Simulation summary

Rb2CuCr4O14·2H2O in P-1 was studied in r2SCAN, where its isochoric specific heat at 298 K equals 0.639 J/(g K).
BaSr2As4 in Fdd2 was studied in HSE06+SOC, where its undoped Seebeck coefficient (600 K) equals -536 μV/K and its undoped Seebeck coefficient (900 K) equals -399 μV/K.